First-principles data

Calculations on NiGaSn in F-43m with r2SCAN meta-GGA yield a resistivity ρ at 300 K of 7.1 μΩ cm.